DFT results

F₂OSe (space group P1) was studied in rVV10, where its lowest optical phonon at the zone centre (negative if imaginary) equals 100.9 cm⁻¹.
CaLa2Al2 (space group Cmmm) was studied in DFT-HSE06, where its calculated band gap equals 0.00 eV.
Within DFT-r2SCAN, VRhGe (space group F-43m) is found to have a density of 7.890 g/cm³, a mean distance to the nearest neighbour of 2.492 Å, a lattice constant a of 5.756 Å and a mean distance from the Rh site to its 8 nearest neighbours of 2.492 Å.
Sc2AlN3 (space group Immm) (at 2.5 GPa) was studied in DFT-HSE06, where its calculated smallest direct gap equals 2.861 eV.
Within DFT (LDA), Ga₂Zr (space group P6/mmm) is found to have a lowest optical phonon at the zone centre (negative if imaginary) of 28.90 cm⁻¹.
Within PET-OMat-S (machine-learned potential), ordered In₀.₂₅Al₀.₇₅P₀.₅Sb₀.₅ (space group R3m) (remark: without LO-TO splitting) is found to have a highest zone-center phonon frequency of 418 cm⁻¹.
AsBrZn₂ (space group I-42d) was studied in PET-MAD-S 1.6 (machine-learned potential), where its lowest optical phonon at the zone centre (negative if imaginary) equals 35.37 cm⁻¹.
Within DFT-r2SCAN, BaGa₂LaO₆ (space group Fm-3m) is found to have a density of 6.966 g/cm³, a mean distance to the nearest neighbour of 2.131 Å, a lattice constant a of 7.872 Å and a mean distance from the Ga site to its 6 nearest neighbours of 1.968 Å.
Mg2Hf3GeO10 (space group Cm) was studied in MACE-MPA-0 (machine-learned potential), where its bulk modulus equals 131 GPa.
C₆CdCs₂FeN₆ (space group Fm-3m) (P = 4 GPa) was studied in mBEEF, where its volume equals 18.3 Å³ per atom.
Within MACE-MPA-0 (machine-learned potential), Al₃HfNiRh₂Ti₂ (space group Amm2) is found to have a shear modulus (Hill average) of 60.13 GPa, a Young's modulus (Hill average) of 159.4 GPa, a Poisson's ratio (Hill average) of 0.326, a longitudinal speed of sound in a polycrystal of 5.596 km/s, a transverse speed of sound in a polycrystal of 2.844 km/s and an elastic Debye temperature of 381.6 K.
Within vdW-DF2, CoMnNi₄ (space group Pmm2) is found to have a volume of 12.1 Å³ per atom.
Sn2PbSi (space group P-6m2) (-3% uniaxial strain along [0001]) was studied in DFT (LDA) (remark: without LO-TO splitting), where its highest zone-center phonon frequency equals 433 cm⁻¹.
Within HISS, Pd₂Ta₅ (space group I4/mmm) is found to have a density of states within about 0.2 eV of the Fermi level of 0.653 states/eV per atom.
HfNbPdTi (space group P4mm) was studied in DFT-HSE06, where its density of states within about 0.2 eV of the Fermi level equals 0.679 states/eV per atom and its mean Fermi velocity equals 4.765 10⁵ m/s.
ordered Mg₀.₂Zn₀.₈Se₀.₂Te₀.₈ (space group Imm2) was studied in r2SCAN+D3(BJ), where its calculated band gap equals 1.90 eV.